Ba5Ta4O15 (space group P-3m1), (01-12) surface; LDA; surface energy 1.14 J/m²